DFT results

Calculations on the gas-phase dissociation AlMe2(CF3)⁻ → AlMe(CF3)⁻ + CH3 with ωB97M-V//ωB97X-D3(BJ) (remark: not checked against measurements) yield an E_diss at 0 K of 2.41 eV. With r2SCAN+rVV10, we obtain for free-standing GeO2 in the rutile structure (P42/mnm, (100) slab, thickness = 4 cation layers) (bare) (remark: not checked against measurements) a mean bond length in cation plane 1 from each surface, averaged over both sides of 1.862 angstrom and a mean bond length in cation plane 2 from each surface, averaged over both sides of 1.886 angstrom. Calculations on V substituting for S in a free-standing 2H-MoS2 monolayer with HSE06 yield a thermodynamically stable charge state with the Fermi level at mid-gap of 0.00 e, an upper end of the range of stable charges of 1 e and a lowest thermodynamically stable charge state of -1 e. With r2SCAN, we obtain for wurtzite AlN co-doped with Ca (16.7% of cation sites) and Ti (16.7% of cation sites) ((0001) film at -3% biaxial strain, one quasi-random Al32Ca8Ti8N48 cell) (remark: not checked against measurements) a static dielectric tensor component ε11 = ε22 at constant strain (3 ∥ c) of 9.88 and an ε∥(0) for E ∥ c at fixed strain of 12.06.